First-principles data

HgMnO3 [P-1, #2] was studied in r2SCAN+U, where its electron effective mass equals 0.94 m_e.
Within DFT-r2SCAN, Mg2RuO4 [P4122, #91] is found to have an electron effective mass of 26.00 m_e.
Within r2SCAN+rVV10, HgBeTe2 [I-42d, #122] is found to have an electron effective mass of 0.33 m_e.
Within DFT-r2SCAN, Ho2CrO6 [C2/c, #15] is found to have an electron effective mass of 5.50 m_e.